[transition-state theory on r²SCAN+rVV10] native copper oxide modeled as Cu₂O(100) with 5.6 bridging OH nm⁻², tricarbonyl(trimethylenemethane)ruthenium adsorbed on a full inhibitor layer of aniline (bound by aniline + OH* → C6H6N* + H2O; 4.2 per nm²), less one molecule per cell,, 1.43 nm² cell, gas at 10 Pa (remark: not checked against measurements; with estimated vibrations): common logarithm of the fraction of sites occupied by the intact molecule at equilibrium at 250 °C, disregarding reactions = -8.0
[transition-state theory on rev-vdW-DF2//r²SCAN+rVV10] Mo(110) (clean surface), Mo(CO)6 adsorbed on a full inhibitor layer of butanal (bound by butanal → C4H7O* + ½ H2; 5.9 per nm²), 1.54 nm² cell, gas at 10 Pa (remark: not checked against measurements; with estimated vibrations): common logarithm of the fraction of sites occupied by the intact molecule at equilibrium at 250 °C, disregarding reactions = -9.6
[transition-state theory on rev-vdW-DF2//r²SCAN+rVV10] a-SiO₂ (4.1 OH/nm²), tricarbonyl(trimethylenemethane)ruthenium adsorbed on a full inhibitor layer of butyl(dimethylamino)dimethylsilane (bound by SiMe2(nBu)(NMe2) + H* → SiC6H15* + C2H7N; 2.1 per nm²), 1.45 nm² cell, gas at 10 Pa (remark: not checked against measurements; one patch of a glass that a learned potential made; the slab has a lower form; with estimated vibrations): common logarithm of the fraction of sites occupied by the intact molecule at equilibrium at 250 °C, disregarding reactions = -10.7
[transition-state theory on rev-vdW-DF2//r²SCAN+rVV10] TiN (100), bare, bis(ethylcyclopentadienyl)ruthenium adsorbed on a full inhibitor layer of aniline (bound by aniline → C6H6N* + ½ H2; 4.5 per nm²), 1.78 nm² cell, gas at 10 Pa (remark: not checked against measurements; with estimated vibrations): common logarithm of the fraction of sites occupied by the intact molecule at equilibrium at 250 °C, disregarding reactions = -10.4
[transition-state theory on optB88-vdW//r²SCAN+rVV10] Pt(111) (clean surface), tetrakis(tert-butoxo)hafnium adsorbed, 1.67 nm² cell, gas at 10 Pa (remark: not checked against measurements; its electronic state is in doubt): common logarithm of the fraction of sites occupied by the intact molecule at equilibrium at 250 °C, disregarding reactions = 0.0
[transition-state theory on rev-vdW-DF2//r²SCAN+rVV10] a-HfO₂ (6.7 OH/nm²), HfI4 adsorbed on a full inhibitor layer of ethanol (bound by EtOH + OH* → C2H5O* + H2O; 5.9 per nm²), 1.19 nm² cell, gas at 10 Pa (remark: not checked against measurements; one patch of a glass that a learned potential made; with estimated vibrations): common logarithm of the fraction of sites occupied by the intact molecule at equilibrium at 250 °C, disregarding reactions = -9.1
[transition-state theory on ωB97M-V//r²SCAN+rVV10] a-Ta₂O₅ (4.7 OH/nm²), H2O adsorbed on a full inhibitor layer of butylphosphonic acid (bound by BuPO3H2 + OH* → PC4H10O3* + H2O; 4.7 per nm²), 1.27 nm² cell, gas at 10 Pa (remark: r2SCAN+rVV10 missed its lab check on layers' densities and losses; one patch of a glass that a learned potential made; the reference surface relaxed to a lower form; the slab has a lower form): common logarithm of the fraction of sites occupied by the intact molecule at equilibrium at 250 °C, disregarding reactions = -6.5
[transition-state theory on ωB97M-V//r²SCAN+rVV10] amorphous Si₃N₄ film surface with NH₂ and NH site densities of 4.3 and 4.3 nm⁻², respectively, bis(cyclopentadienyl)ruthenium adsorbed on a full inhibitor layer of acetic acid (bound by AcOH + NH2* → C2H3O2* + NH3; 4.3 per nm²), 1.16 nm² cell, gas at 10 Pa (remark: not checked against measurements; one patch of a glass that a learned potential made; the slab has a lower form; with estimated vibrations): common logarithm of the fraction of sites occupied by the intact molecule at equilibrium at 250 °C, disregarding reactions = -4.9
[transition-state theory on r²SCAN+rVV10] W(110) (clean surface), tetrakis(tert-butoxo)hafnium adsorbed on a full inhibitor layer of butylphosphonic acid (bound by BuPO3H2 → PC4H10O3* + ½ H2; 5.4 per nm²), 1.48 nm² cell, gas at 10 Pa (remark: not checked against measurements; with estimated vibrations): common logarithm of the fraction of sites occupied by the intact molecule at equilibrium at 250 °C, disregarding reactions = -9.5
[transition-state theory on rev-vdW-DF2//r²SCAN+rVV10] bare Cu(111), tricarbonyl(2,3-dimethylbutadiene)ruthenium adsorbed on a full inhibitor layer of aniline (bound by aniline → C6H6N* + ½ H2; 5.4 per nm²), less one molecule per cell,, 1.48 nm² cell, gas at 10 Pa (remark: not checked against measurements; with estimated vibrations): common logarithm of the fraction of sites occupied by the intact molecule at equilibrium at 250 °C, disregarding reactions = -11.1
[transition-state theory on optB88-vdW//r²SCAN+rVV10] disordered RuO₂/Ru(0001) with 3.8 OH nm⁻², a stand-in for ruthenium's native oxide, H2 adsorbed, 1.57 nm² cell, gas at 10 Pa (remark: not checked against measurements; its electronic state is in doubt; one patch of a glass that a learned potential made): common logarithm of the fraction of sites occupied by the intact molecule at equilibrium at 250 °C, disregarding reactions = -9.3
[transition-state theory on r²SCAN+rVV10] a-Al₂O₃ (7.2 OH/nm²), tricarbonyl(trimethylenemethane)ruthenium adsorbed on a full inhibitor layer of acetylacetone (enol) (bound by Hacac + OH* → C5H7O2* + H2O; 3.6 per nm²), less one molecule per cell,, 1.11 nm² cell, gas at 10 Pa (remark: not checked against measurements; one patch of a glass that a learned potential made; the slab has a lower form; with estimated vibrations): common logarithm of the fraction of sites occupied by the intact molecule at equilibrium at 250 °C, disregarding reactions = -10.1
[transition-state theory on optB88-vdW//r²SCAN+rVV10] bare C54-TiSi₂(001) slab, MoCl5 adsorbed on a full inhibitor layer of (dimethylamino)trimethylsilane (bound by SiMe3(NMe2) → SiC3H9* + C2H6N*; 1.3 per nm²), 1.57 nm² cell, gas at 10 Pa (remark: not checked against measurements; the slab has a lower form; with estimated vibrations): common logarithm of the fraction of sites occupied by the intact molecule at equilibrium at 400 °C, disregarding reactions = 0.0
[transition-state theory on rev-vdW-DF2//r²SCAN+rVV10] bare Ru(0001), (cyclopentadienyl)trimethoxohafnium adsorbed on a full inhibitor layer of aniline (bound by aniline → C6H6N* + ½ H2; 1.9 per nm²), less one molecule per cell,, 1.57 nm² cell, gas at 10 Pa (remark: not checked against measurements; with estimated vibrations): common logarithm of the fraction of sites occupied by the intact molecule at equilibrium at 250 °C, disregarding reactions = -5.0
[transition-state theory on HSE06-D3(BJ)//r²SCAN+rVV10] hydroxylated monoclinic ZrO₂ (-111) surface with a bridging OH density of 4.5 nm⁻², MoO2Br2 adsorbed, 1.33 nm² cell, gas at 10 Pa (remark: not checked against measurements; includes a rearrangement of the surface; the adsorbed molecule has a nearly broken bond): common logarithm of the fraction of sites occupied by the intact molecule at equilibrium at 250 °C, disregarding reactions = 0.0
[transition-state theory on optB88-vdW//r²SCAN+rVV10] amorphous MoO3 with 4.1 OH per nm² (a model of molybdenum's native oxide), butanal adsorbed, 1.46 nm² cell, gas at 10 Pa (remark: not checked against measurements; one patch of a glass that a learned potential made): common logarithm of the fraction of sites occupied by the intact molecule at equilibrium at 250 °C, disregarding reactions = -3.2